Within DFT-LDA, TaCuRhZn in I-4m2 (remark: doubtful: it relaxed to a cell whose proportions differ from the given one's by over 8%) is found to have an energy of formation of -0.19 eV/atom.
Tl2SBr5Cl in I4mm was studied in r²SCAN, where its energy of formation equals -0.59 eV/atom.
Within PET-MAD-S 1.6 (machine-learned potential), MgAg2SiSe4 in Pmn2_1 is found to have an energy of formation of -0.62 eV/atom.
Zr2SiGeO8 in I-4m2 was studied in LAK (remark: doubtful: it includes the strain energy of another functional's geometry), where its energy of formation equals -3.18 eV/atom.